crystal  space group  theory  remark  result  experimental value
ScZrMoTc3  R3m  isotropic Eliashberg theory in r²SCAN  -  superconducting critical temperature Tc from the isotropic Eliashberg equations 8.2 K  -
CuScTe2  P63mc  DFT (PBE)  -  volume per atom 26.4 Å^3/atom  -
LiSnSb2  R-3m  r²SCAN, from the optical spectrum  -  free-carrier plasma frequency ωp 5.17 eV  -
211 MAX phase Zr2AlC  -  r²SCAN+rVV10  -  D_calc 5.32 g/cm^3; signed distance to the hull of all other phases (positive above) 52 meV/atom; E_coh per atom 6.61 eV per atom; total DOS at the Fermi energy 0.29 per eV per atom  density 5.3 g/cm³ (theoretical density from lattice parameters)
TeI  C2/m  r²SCAN+rVV10 with independent particles and HSE06's gap, where absorption reaches 1 per μm  by direct transitions alone, 0.33 eV above the indirect gap  E(α = 1 μm⁻¹) 1.19 eV  -
PuNi3-type ThFe3  R-3m  r2SCAN meta-GGA  -  site magnetic moment (max.) 2.74 μ_B; μ_0M_s 1.16 T; modulus of the electron spin polarization P(EF) 45 %  saturation moment per atom 1.03 μB (PuNi3 type, 0 K)
InSb2Te  R-3m  r²SCAN+rVV10  -  spectral width of the hyperbolic region 0.00 eV; C*ab 2; color coordinate L* 96; red–green coordinate a* 0.00; b* 2; minimum plasma energy over polarizations 8.28 eV  -
Ca5Tl4F2  I4/mmm  r²SCAN+rVV10  -  volume per atom 24.2 Å^3/atom  -
CaMg2Pt2  I4/mmm  r2SCAN meta-GGA  -  E_f -0.84 eV per atom  -
LuCo3O6  Pnma  r2SCAN meta-GGA  -  E_f -1.95 eV per atom  -
YFe2B2  I4/mmm  DFT (PBEsol)  -  site magnetic moment (max.) 0.65 μ_B; μ_0M_s 0.00 T; modulus of the electron spin polarization P(EF) 0.0 %; FM stabilisation energy against the most favourable competing order -6 meV per magnetic atom  -
KCrSe2  R-3m  r2SCAN meta-GGA  -  average electron effective mass 0.52 m_0  -
BaGe2  P6/mmm  r2SCAN meta-GGA  -  D_calc 5.52 g/cm^3; signed distance to the hull of all other phases (positive above) 94 meV/atom; E_coh per atom 3.80 eV per atom; total DOS at the Fermi energy 0.47 per eV per atom  BaGe2 (orthorhombic BaSi2 type, Pnma): density 5.14 g/cm³
TiW2B4  Immm  DFT (PBEsol)  -  shear modulus 232 GPa; E 563 GPa  -
alpha-SnO  P4/nmm  vdW-DF3-opt2  -  D_calc 6.27 g/cm^3; signed distance to the hull of all other phases (positive above) -33 meV/atom  density 6.45 g/cm³ (tetragonal, 298 K)
NaCa3NbN4  P-1  r²SCANh  -  theoretical min. direct gap 2.72 eV; D_calc 3.34 g/cm^3  -
NaCu2NbS4  P-42m  HSE06 hybrid DFT  -  theoretical energy band gap 2.71 eV  -
LaAuSiH  P-3m1  r2SCAN meta-GGA  -  r2SCAN electron-phonon resistivity at 300 K in the lowest-resistivity direction 45.42 uOhm cm; ρ_max/ρ_min over crystal directions in r2SCAN 1.12; phonon-limited resistivity at 77 K from the Ziman formula (r2SCAN) 7.92 uOhm cm; phonon-limited temperature coefficient of resistivity α (r2SCAN, 300 K) 0.38 % per K; r2SCAN Drude scattering time τ at 300 K 13.1 fs; intraband plasma energy at the r2SCAN level 2.82 eV  -
Ta2O3F4  P4/m  HSE06 hybrid DFT  -  volume per atom 16.7 Å^3/atom  -
LiAlSi2O6  P21  a switching path (energies and Berry phases in r²SCAN)  -  ideal polarisation reversal field 88.9 MV/cm  -
MgHfSb  I4/mmm  r2SCAN meta-GGA  -  volume per atom 23.0 Å^3/atom  -
Ge2P2Se6  R-3  DD-RSH-CAM with spin-orbit coupling  -  theoretical energy band gap 1.59 eV  -
half-Heusler ScRhTe  -  HSE06 hybrid DFT  -  theoretical min. direct gap 1.01 eV  -
tellurite (TeO2)  -  r²SCAN with independent particles and HSE06's gap, at long wavelengths  -  independent-particle birefringence Δn in the long-wavelength limit 0.196; index of refraction n(λ → ∞) at the independent-particle level 2.15  size of the birefringence 0.35 (tellurite, single crystal, at 671 nm), refractive index 2.18 (tellurite, orthorhombic, at 671 nm)